Computed values

monoclinic rhodium(III) bromide (C2/m); r2SCAN+rVV10; electron effective mass: 1.42 m_e
Sn3Se2Br2 (R-3m); r2SCAN+rVV10 (remark: without LO-TO splitting); highest zone-center phonon: 169 cm-1
trigonal GeK3Sb3Sn2 (P3m1); HSE06 hybrid DFT; computed band gap: 0.54 eV
rhombohedral potassium nitrate (R3m); r2SCAN, of the electrons alone, at long wavelengths; refractive index: 1.473; birefringence: 0.200 [expt.: KNO3 (Pnma): refractive index 1.335 (at 589 nm, lower of two listed indices); KNO3 (niter, Pnma): size of the birefringence 0.172 (single crystal, at 589 nm)]